formula & symmetry & method & F 2p PDOS per atom integrated over occupied states & centroid of the occupied F 2p PDOS (E$_{VBM}$ = 0) [eV] \\
\hline
RbMgGaF6 & Imma & r2SCAN & 5.7 & -1.65 \\